PBEsol ΔSCF on HSE06 geometries predicts that a Si atom (bonded to 3 Si at 2.35 to 2.41 Å; 2.1 Å from the defect's centre; 3.0 Å into the Si from the interface) at a Si vacancy (charge -1; spin moment 1 μB; 4.8 Å into the Si from the interface) in a stack of (110)Si/SiO2 structure (remark: atoms' shifts narrowly missed their lab check; one small model of the interface; the mean of any spin-split line; the frozen core made Si's shifts 12% too large in test molecules) has a Si 2p binding energy shift with respect to the average in the interior of defect-free silicon of -0.84 eV.
PBEsol ΔSCF on HSE06 geometries gives a Si atom (bonded to 4 O at 1.60 to 1.64 Å; 4.0 Å into the amorphous SiO2 from the interface) in a stack of 4H-SiC(1-100) with an overlayer of SiO2 (remark: atoms' shifts narrowly missed their lab check; one small model of the interface; the frozen core made Si's shifts 12% too large in test molecules; includes this model's interface dipole) a Si 2p binding energy shift relative to the average inside the 4H-SiC of 2.52 eV, a Si 2p core-level shift in the initial-state approximation with respect to the average line inside the 4H-SiC of 1.01 eV and an electronic relaxation contribution to the Si 2p BE shift from the average over interior silicon atoms of the 4H-SiC of 1.51 eV.
r²SCAN ΔSCF predicts that the complex formed by a substitutional antimony atom and a substitutional tin atom in Si (charge +1, atom: Si with 3 Si at 2.34 to 2.35 Å and 1 Sb at 2.54 Å, 2.5 Å from the defect) (remark: such values missed their lab check; one k-point can split like atoms by about 0.3 eV; the frozen core may make Si's shifts 10 to 20% too large) has a Si 2p core-electron binding energy shift (ΔCEBE) relative to the pristine lattice of 0.57 eV, an initial-state Si 2p binding-energy shift with respect to the pristine crystal of 0.62 eV and a final-state term of the Si 2p CLS (referenced to the defect-free bulk) of -0.05 eV.
PBEsol ΔSCF on r²SCAN geometries predicts that molybdenum at the silicon position in 4H-SiC (4H polytype, charge +2, on the Si site with 4 C at 1.89 to 1.90 Å, atom: Si with 4 C at 1.87 to 1.94 Å, 3.1 Å from the defect) (remark: such values missed their lab check; the frozen core may make Si's shifts 10 to 20% too large) has a ΔE_B(Si 2p) relative to the same site in the perfect lattice of 0.89 eV and a Si 2p core-level shift with respect to the site-averaged pristine bulk value of 0.87 eV.
HSE06 ΔSCF predicts that a Si atom (bonded to 1 F at 1.60 Å, 1 O at 1.65 Å and 2 Si at 2.30 to 2.32 Å; bonded to the added F; 0.7 Å into the Si from the Si/SiO2 interface at the channel's upper face) at a Si dangling bond (backed by two Si and one O) with added F (charge 0; 0.2 Å into the Si from the Si/SiO2 interface at the channel's upper face) in a stack of HfO2/SiO2 on Si(001) (remark: atoms' shifts narrowly missed their lab check; one small model of the interface; the frozen core made Si's shifts 12% too large in test molecules) has a Si 2p binding energy shift with respect to the average in the interior of defect-free silicon of 1.89 eV.
HSE06 ΔSCF on r²SCAN geometries gives S on O's site next to interstitial Cu in α-quartz SiO2 (P3221) (charge +1, atom: Si with 3 O at 1.59 to 1.64 Å and 1 S at 2.13 Å, 2.1 Å from the defect) (remark: such values missed their lab check; the frozen core may make Si's shifts 10 to 20% too large) a Si 2p core-electron binding energy shift (ΔCEBE) relative to the pristine lattice of 0.90 eV.
PBEsol ΔSCF on HSE06 geometries gives a Si atom (bonded to 1 H at 1.53 Å, 2 O at 1.67 to 1.68 Å and 2 Si at 2.37 to 2.58 Å; bonded to the added H; 0.4 Å into the Si0.75Ge0.25 from the interface) at interstitial H (charge -1; 0.7 Å into the amorphous SiO2 from the interface) in a stack of SiO2 on Si0.75Ge0.25(001) strained to Si (remark: atoms' shifts narrowly missed their lab check; one small model of the interface; the alloy is an ordered stand-in; the frozen core made Si's shifts 12% too large in test molecules) a ΔE_B(Si 2p) with respect to the mean E_B inside the Si0.75Ge0.25 without the defect of 0.86 eV, a Si 2p core-level shift in the initial-state approximation, relative to the average for atoms inside the Si0.75Ge0.25 in the absence of the defect of 0.18 eV and a core-hole relaxation part of the Si 2p chemical shift with respect to the mean line inside the defect-free Si0.75Ge0.25 of 0.68 eV.
PBEsol ΔSCF on HSE06 geometries gives a Si atom (bonded to 3 O at 1.60 to 1.66 Å and 1 N at 1.69 Å; 1.1 Å into the amorphous Si3N4 from the interface) in a stack of SiO2 on Si3N4 (remark: atoms' shifts narrowly missed their lab check; one small model of the interface; the frozen core made Si's shifts 12% too large in test molecules) a Si 2p CLS vs. mean BE inside a-Si3N4 of 0.76 eV, an initial-state component of the silicon 2p chemical shift from the mean peak position inside the amorphous Si3N4 of 0.25 eV and a final-state term of ΔE_B(Si 2p) relative to the mean line inside the a-Si3N4 of 0.51 eV.
HSE06 ΔSCF on r²SCAN geometries predicts that interstitial Au in β-Si3N4 (P63/m) (charge -1, atom: Si with 4 N at 1.73 to 1.74 Å, 4.0 Å from the defect) (remark: such values missed their lab check; the frozen core may make Si's shifts 10 to 20% too large) has a Si 2p core-electron binding energy shift (ΔCEBE) relative to the pristine lattice of -0.42 eV.